DFT results

Q: What does DFT-r2SCAN give for SnCdCu₂Se₃S (Cm) (absolute temperature 300 K)?
A: The cubic anharmonic force as a percentage of the harmonic force at classical thermal displacements is 23, the % of heat-carrying phonon scattering from 4ph processes is 18 and the Wigner coherence term as a percentage of total κL is 2.